Q: What does HSE06 give for TbS2 (P21/c, monoclinic)?
A: The S_undoped(600 K) with DOS scattering is -755 μV K⁻¹ and the S_undoped(900 K) with DOS scattering is -496 μV K⁻¹.

Q: What does r2SCAN+rVV10 give for RbSm2CuSe4 (Cmcm, orthorhombic) (remark: without LO-TO splitting)?
A: The highest Γ-point phonon frequency is 209 1/cm.

Q: What does r2SCAN+U and HSE06 give for KFe(HPO3)2 (P63mc, hexagonal)?
A: The static dielectric constant ε_0 is 8.

Task: estimate the r2SCAN with spin–orbit coupling result for free holes in Sb2TeS5 (Cmcm, orthorhombic) (remark: The undoped crystal's own electrons and holes change the coefficient by 10 μV/K or more up to 10¹⁹ per cm³ at 600 K and up to 10²⁰ at 900 K, and the second set's often at heavier doping and lower temperature too. Those values, of which some even have their sign reversed, hang on the gap, and on giving electrons and holes the same relaxation time. r2SCAN usually makes a gap too narrow. HSE06 gives these bands a gap of 0.65 eV).
Answer: S at carrier concentration 1e+18 cm⁻³ and T = 900 K -211 μV K⁻¹, S at carrier concentration 1e+19 cm⁻³ and T = 900 K -134 μV K⁻¹, S at carrier concentration 1e+20 cm⁻³ and T = 900 K 250 μV K⁻¹ and S at carrier concentration 1e+21 cm⁻³ and T = 900 K 132 μV K⁻¹

Q: What does HSE06 with spin–orbit coupling give for electrons in the conduction band of Pb3Mg3(TeO6)(PO4)2 (P321, trigonal)?
A: The (S²σ/τ)_max at T = 300 K is 3.1 ×10¹⁰ W/(m K² s), the (S²σ/τ)_max at T = 600 K is 8.3 ×10¹⁰ W/(m K² s) and the (S²σ/τ)_max at T = 900 K is 14 ×10¹⁰ W/(m K² s).

Task: estimate the r2SCAN result for beta-Zn2V2O7 (C2/m).
Answer: Δa/a_0 in percent at a ΔV/V_0 of 1% 0.99, per cent change in b-axis length for a unit-cell volume change of 1 per cent 0.06 and % change in c per 1% change in cell volume 0.23

Q: What does r2SCAN+rVV10 give for NdSe2 (P21/c, monoclinic) (at 300 kelvin)?
A: The lattice thermal conductivity κ_L is 2.4 W m-1 K-1, the lattice thermal conductivity without isotope scattering is 2.5 W m-1 K-1, the κ_lat (grain size 100 nm) is 1.9 W m-1 K-1, the thermal diffusivity α (lattice only) is 1.5 mm²/s, the C_V/V is 1.62 MJ/(m³ K) and the heat-capacity-weighted anharmonic phonon linewidth as a percentage of frequency is 1.3.

Q: What does HSE06 give for the antimony 3d5/2 core state in NiSb2O6 (P42/mnm, tetragonal)?
A: The VBM-referenced binding energy (BE) is 525.32 eV.

Q: What does HSE06 with spin–orbit coupling give for free holes in Ca4PNSe (Cmcm, orthorhombic)?
A: The S at carrier concentration 1e+18 cm⁻³ and T = 600 K is 572 μV K⁻¹, the S at carrier concentration 1e+19 cm⁻³ and T = 600 K is 376 μV K⁻¹, the S at carrier concentration 1e+20 cm⁻³ and T = 600 K is 196 μV K⁻¹ and the S at carrier concentration 1e+21 cm⁻³ and T = 600 K is 79 μV K⁻¹.

Q: What does r2SCAN give for La3In5O12 (Ia-3d, cubic)?
A: The 1D u_rms(La) at 0 K is 0.033 Å, the 1D u_rms(In) at 0 K is 0.034 Å and the 1D u_rms(O) at 0 K is 0.058 Å.

Q: What does HSE06 give for the O 1s core level of MgTa2O6 (P42/mnm)?
A: The VBM-referenced binding energy (BE) is 526.91 eV.

Q: What does r2SCAN+rVV10 give for MgCd2Se2S (Cmc21, orthorhombic)?
A: The P_s is 51.3 μC/cm², the upper bound on the polarization switching barrier is 81.8 meV atom⁻¹, the upper bound to the double-well depth of the polar distortion is 81.8 meV atom⁻¹, the upper limit of the intrinsic coercive field is 25.1 MV/cm and the excess energy of the non-polar reference phase over the polar crystal is 81.8 meV atom⁻¹.